Computed values

Calculations on rhombohedral NiCu11Al8 (R-3m) with r2SCAN yield an intermediate-to-maximum principal plasma frequency ratio of 1, a flat-surface solar absorptance of 34 %, a daylight transmittance at a film thickness of 10 nm of 18 %, a negative of the ratio of the real to the imaginary part of the permittivity at 532 nm of 0.23, a reflectance (532 nm) of 59 % and a reflectance difference between polarizations at 532 nm of 0 points.

With r2SCAN, we obtain for monoclinic Sc17Ti18N36 (C2/m) an intermediate-to-maximum principal plasma frequency ratio of 0.97, a flat-surface solar absorptance of 50 %, a daylight transmittance at a film thickness of 10 nm of 67 %, a negative of the ratio of the real to the imaginary part of the permittivity at 633 nm of 0.00, a reflectance (633 nm) of 12 % and a reflectance difference between polarizations at 633 nm of 6 points.

With r2SCAN+rVV10, we obtain for monoclinic PtAuTe4 (P2/m) an intermediate-to-maximum principal plasma frequency ratio of 0.99, a flat-surface solar absorptance of 32 %, a daylight transmittance at a film thickness of 10 nm of 19 %, a negative of the ratio of the real to the imaginary part of the permittivity at 633 nm of 0.57, a reflectance (633 nm) of 70 % and a reflectance difference between polarizations at 633 nm of 4 points.

Calculations on hexagonal Li2Hg (P6_222) with r2SCAN yield an intermediate-to-maximum principal plasma frequency ratio of 0.93, a flat-surface solar absorptance of 22 %, a daylight transmittance at a film thickness of 10 nm of 36 %, a negative of the ratio of the real to the imaginary part of the permittivity at 300 nm of 1.08, a reflectance (300 nm) of 56 % and a reflectance difference between polarizations at 300 nm of 12 points.

Calculations on hexagonal CsAu4 (P-6m2) with r2SCAN yield an intermediate-to-maximum principal plasma frequency ratio of 1, a flat-surface solar absorptance of 42 %, a negative of the ratio of the real to the imaginary part of the permittivity at 1550 nm of 7.09, a reflectance (1550 nm) of 76 % and a reflectance difference between polarizations at 1550 nm of 62 points.

With r2SCAN, we obtain for rhombohedral LiGa2 (R-3m) an intermediate-to-maximum principal plasma frequency ratio of 0.68, a flat-surface solar absorptance of 35 %, a daylight transmittance at a film thickness of 10 nm of 24 %, a negative of the ratio of the real to the imaginary part of the permittivity at 350 nm of 0.66, a reflectance (350 nm) of 67 % and a reflectance difference between polarizations at 350 nm of 0 points.

With r2SCAN, we obtain for CaLa3Te4 (Pm-3m) an intermediate-to-maximum principal plasma frequency ratio of 1, a flat-surface solar absorptance of 59 %, a daylight transmittance at a film thickness of 10 nm of 81 %, a negative of the ratio of the real to the imaginary part of the permittivity at 800 nm of 0.27, a reflectance (800 nm) of 32 % and a reflectance difference between polarizations at 800 nm of 0 points.

Calculations on orthorhombic K2AgAu (Pmma) with r2SCAN+rVV10 yield an intermediate-to-maximum principal plasma frequency ratio of 0.86, a flat-surface solar absorptance of 64 %, a daylight transmittance at a film thickness of 10 nm of 49 %, a negative of the ratio of the real to the imaginary part of the permittivity at 633 nm of 0.00, a reflectance (633 nm) of 34 % and a reflectance difference between polarizations at 633 nm of 33 points.

With r2SCAN, we obtain for cubic Mg17Ga12 (I-43m) an intermediate-to-maximum principal plasma frequency ratio of 1, a flat-surface solar absorptance of 18 %, a daylight transmittance at a film thickness of 10 nm of 11 %, a negative of the ratio of the real to the imaginary part of the permittivity at 250 nm of 3.86, a reflectance (250 nm) of 84 % and a reflectance difference between polarizations at 250 nm of 0 points.

Calculations on rhombohedral PtTe3 (R-3m) with r2SCAN+rVV10 yield an intermediate-to-maximum principal plasma frequency ratio of 0.94, a flat-surface solar absorptance of 18 %, a daylight transmittance at a film thickness of 10 nm of 19 %, a negative of the ratio of the real to the imaginary part of the permittivity at 532 nm of 1.36, a reflectance (532 nm) of 79 % and a reflectance difference between polarizations at 532 nm of 2 points.

Calculations on cubic Li3MgPt4Te4 (P-43m) with r2SCAN+rVV10 yield an intermediate-to-maximum principal plasma frequency ratio of 1, a flat-surface solar absorptance of 50 %, a daylight transmittance at a film thickness of 10 nm of 62 %, a negative of the ratio of the real to the imaginary part of the permittivity at 633 nm of 0.00, a reflectance (633 nm) of 30 % and a reflectance difference between polarizations at 633 nm of 0 points.

With r2SCAN, we obtain for rhombohedral perovskite LaCuO3 an intermediate-to-maximum principal plasma frequency ratio of 0.98, a flat-surface solar absorptance of 49 %, a daylight transmittance at a film thickness of 10 nm of 65 %, a negative of the ratio of the real to the imaginary part of the permittivity at 633 nm of 0.59, a reflectance (633 nm) of 48 % and a reflectance difference between polarizations at 633 nm of 3 points.

Calculations on orthorhombic Ta2As (Pnnm) with r2SCAN+rVV10 yield an intermediate-to-maximum principal plasma frequency ratio of 0.94, a flat-surface solar absorptance of 42 %, a daylight transmittance at a film thickness of 10 nm of 23 %, a negative of the ratio of the real to the imaginary part of the permittivity at 633 nm of 0.00, a reflectance (633 nm) of 54 % and a reflectance difference between polarizations at 633 nm of 7 points.

With r2SCAN, we obtain for tetragonal Pt5SiSb (P4/mmm) an intermediate-to-maximum principal plasma frequency ratio of 0.76, a flat-surface solar absorptance of 41 %, a daylight transmittance at a film thickness of 10 nm of 15 %, a negative of the ratio of the real to the imaginary part of the permittivity at 532 nm of 0.00, a reflectance (532 nm) of 58 % and a reflectance difference between polarizations at 532 nm of 1 points.

With r2SCAN, we obtain for tetragonal BaMg2Cd4 (I4/mmm) an intermediate-to-maximum principal plasma frequency ratio of 0.89, a flat-surface solar absorptance of 29 %, a daylight transmittance at a film thickness of 10 nm of 19 %, a negative of the ratio of the real to the imaginary part of the permittivity at 350 nm of 1.86, a reflectance (350 nm) of 76 % and a reflectance difference between polarizations at 350 nm of 4 points.

With r2SCAN, we obtain for SrPd2Au4 (I4/mmm) an intermediate-to-maximum principal plasma frequency ratio of 1, a flat-surface solar absorptance of 41 % and an a* minus b* in the CIE L*a*b* colour space of 0.0.

Calculations on tetragonal MgAuGa (P4/nmm) with r2SCAN yield an intermediate-to-maximum principal plasma frequency ratio of 1, a flat-surface solar absorptance of 26 %, a daylight transmittance at a film thickness of 10 nm of 31 %, a negative of the ratio of the real to the imaginary part of the permittivity at 300 nm of 1.10, a reflectance (300 nm) of 64 % and a reflectance difference between polarizations at 300 nm of 3 points.

With r2SCAN, we obtain for trigonal ScAl5N5 (P3m1) an intermediate-to-maximum principal plasma frequency ratio of 1, a flat-surface solar absorptance of 77 %, a daylight transmittance at a film thickness of 200 nm of 7 %, a negative of the ratio of the real to the imaginary part of the permittivity at 555 nm of 0.00, a reflectance (555 nm) of 17 % and a reflectance difference between polarizations at 555 nm of 9 points.

Calculations on rhombohedral Ti8C3N5 (R-3m) with r2SCAN yield an intermediate-to-maximum principal plasma frequency ratio of 1, a flat-surface solar absorptance of 42 %, a daylight transmittance at a film thickness of 10 nm of 57 %, a negative of the ratio of the real to the imaginary part of the permittivity at 633 nm of 0.00, a reflectance (633 nm) of 30 % and a reflectance difference between polarizations at 633 nm of 0 points.

Calculations on Ca2GeSi (Amm2) with r2SCAN yield an intermediate-to-maximum principal plasma frequency ratio of 0.85, a flat-surface solar absorptance of 63 %, a daylight transmittance at a film thickness of 10 nm of 32 %, a negative of the ratio of the real to the imaginary part of the permittivity at 555 nm of 0.00, a reflectance (555 nm) of 41 % and a reflectance difference between polarizations at 555 nm of 17 points.

With r2SCAN, we obtain for orthorhombic LaTe3 (Cmcm) an intermediate-to-maximum principal plasma frequency ratio of 0.98, a flat-surface solar absorptance of 43 %, a daylight transmittance at a film thickness of 10 nm of 73 %, a negative of the ratio of the real to the imaginary part of the permittivity at 633 nm of 0.82, a reflectance (633 nm) of 63 % and a reflectance difference between polarizations at 633 nm of 55 points.

With r2SCAN, we obtain for monoclinic Ca3Sc2S5 (C2/m) an intermediate-to-maximum principal plasma frequency ratio of 0.81, a daylight transmittance at a film thickness of 200 nm of 12 % and a reflectance (555 nm) of 7 %.

With r2SCAN, we obtain for tetragonal Nb5Te4 (I4/m) an intermediate-to-maximum principal plasma frequency ratio of 0.79, a flat-surface solar absorptance of 47 %, a daylight transmittance at a film thickness of 10 nm of 27 %, a negative of the ratio of the real to the imaginary part of the permittivity at 633 nm of 0.00, a reflectance (633 nm) of 49 % and a reflectance difference between polarizations at 633 nm of 7 points.

Calculations on RuB (P-6m2) with r2SCAN yield an intermediate-to-maximum principal plasma frequency ratio of 1, a flat-surface solar absorptance of 48 %, a daylight transmittance at a film thickness of 10 nm of 31 %, a negative of the ratio of the real to the imaginary part of the permittivity at 633 nm of 0.00, a reflectance (633 nm) of 48 % and a reflectance difference between polarizations at 633 nm of 2 points.